When La2AgAu3Si4 (C222, no. 21) is calculated with DFT (r2SCAN), the average distance from Au to its 4 nearest neighbors is 2.587 Å.